When trigonal As1 Ga1 In1 N1(11-20) surface [P3m1] (7.5 Å thick film) is calculated with PBE+D3(BJ), the conduction band minimum below the vacuum level is 4.36 eV.
When a Hg atom occupying an In lattice site (Hg$_{In}$) (site 1 of 3) in rhombohedral Al1 In3 S6 [R3] (1 of 9 replaced) is calculated with PBE0, the calculated maximum gap around the Fermi energy is 1.363 eV, the calculated energy separation between the highest filled and lowest empty states is 0.000 eV, the total magnetic moment per cell is 0.987 μB and the maximum spin magnetic moment on a single atom is 0.115 μB.
When trigonal In2 N3 Y1(10-10) surface [P-3m1] (8.9 Å thick film) is calculated with DFT-PBE, the surface energy γ is 2.15 J/m².
We ran DFT-PBEsol on δ-Ni$_2$Al$_3$ and found that its density of states N(E) averaged over approximately E$_F$ ± 0.2 eV is 0.266 states/eV per atom.
We ran DFT-PBE on a Se atom occupying a S lattice site (Se$_{S}$) (next to 2 Hf and 1 Te) in a sheet of Hf2 S3 Te3 (1 of 12 replaced) (remark: doubtful) and found that its work function φ is 4.69 eV.
We ran DFT-PBE on a Pb atom occupying a Bi lattice site (Pb$_{Bi}$) in rhombohedral Al1 Bi2 O6 Sc1 [R-3] (1 of 8 replaced) and found that its total magnetic moment per cell is 0.999 μB and its maximum spin magnetic moment on a single atom is 0.262 μB.
When neutral Te on the Sb site (Te$_{Sb}$) (site 3 of 4) in triclinic Sb4 Se3 Te3 [P1] (30-site supercell) is calculated with DFT-PBE, the average outward breathing displacement of the defect's nearest neighbours is 0.026 angstrom and the maximum host-atom displacement Δr$_{max}$ is 0.195 angstrom.
When a sheet of In2Te3 [R-3m] (3 layers) is calculated with PBEsol+D3(BJ), the work function φ is 5.26 eV.